Computed values

Q: What does DFT-r2SCAN give for tetragonal SrMg$_{6}$Al$_{2}$ (P4/mmm)?
A: The ΔH$_{f}$ is -0.08 eV per atom.